DFT results

At the RPBE level, off-center Cl on the Sc site in ScSi [Cmcm] (remark: not checked against measurements) shows a formation energy relative to the most stable Cl site in the extreme Sc-rich limit, where a native defect has zero formation energy of 5.74 eV, a formation energy relative to the most stable Cl site in the extreme Si-rich limit, where a native defect has zero formation energy of 0.00 eV and a formation energy relative to the most stable Cl site, at the midpoint of the chemical potential range of 2.49 eV.

At the HSE06 (partly with r2SCAN force constants) + T-matrix level, a N-for-As substitution in zinc-blende AsGa (neutral charge state) (remark: not checked against measurements) shows a resonant frequency of phonon–defect scattering of 3.7 THz.

At the r2SCAN+rVV10 level, the reaction PH3(g) → PH2* + H* (dissociative adsorption) at facing atoms of two dimer rows (bare Si and bare Si) on clean Si(001) 2×1 (2.36 nm² slab cell) (remark: not checked against measurements) shows an adsorption energy before reaction (negative if bound) of -1.30 eV.

According to PBE0-D3(BJ), the gas-phase reaction Ti(OH)4 → Ti(OH)3 + OH (remark: not checked against measurements) has a BDE at 298 K of 427.0 kJ/mol and a ΔrS(298 K, 1 bar) of 158 J/(mol K).

According to r2SCAN ΔSCF on r2SCAN+rVV10 geometries, a Cl atom (bonded to Ge of the surface) of reacted HCl (split into Cl (on Ge) and H (on Ge)) on clean Ge(100)-p(2×2) surface with asymmetric dimers (at a coverage of 0.78/nm²) (remark: other products may be lower) has a binding energy E_b of the chlorine 2p3/2 level with respect to the vacuum level of the surface without adsorbates (calibrated to one measured line) of 203.09 eV.

At the transition-state theory on optB88-vdW//r2SCAN+rVV10 level, (diethylamino)trimethylsilane adsorbed on clean (100) surface of TiN (lateral cell area: 1.16 nm²) (remark: not checked against measurements) shows an Arrhenius desorption activation energy of the intact molecule at 250 °C of 0.90 eV, a base-10 logarithm of the rate constant for desorption of the intact molecule in s⁻¹ at 150 °C of 8.6, a base-10 logarithm of the rate constant for desorption of the intact molecule in s⁻¹ at 250 °C of 10.7, a base-10 logarithm of the rate constant for desorption of the intact molecule in s⁻¹ at 350 °C of 12.1 and a base-10 logarithm of the rate constant for desorption of the intact molecule in s⁻¹ at 450 °C of 13.0.

According to rev-vdW-DF2, MoOF* → MoO* + F* on Mo(111) has a stretched Mo-F bond length in the TS geometry (bond breaking) of 3.03 angstrom, a modulus of the imaginary harmonic frequency of the transition structure on a rigid slab of 47 cm-1, a net QTAIM charge on the adsorbate in the transition state of -1.16 e and a ZPVE correction to the forward barrier height of -0.01 eV.

At the HSE06 band edges on the r2SCAN+rVV10 line-up level, a shorted capacitor of wurtzite Al0.67Sc0.33N (0001) on Pt(111) and under Ti-ended TiN(111) (8 cation planes thick, ordered alloy with zigzag chains of the rarer cation, fcc Pt and rock-salt TiN strained to fit the film, abrupt single-domain model, polarized toward the top interface) (remark: this method missed its lab check; the top electrode is strained by up to 5.6%) shows an electron Schottky barrier height with polarization pointing away from the interface of 2.22 eV, an electron SBH at the interface on the head side of the polarization vector of 2.08 eV, an E_F − E_V at the interface that the polarisation points away from of 1.99 eV and a depth of the valence-band maximum below the electrode Fermi level (P toward the interface) of 2.13 eV.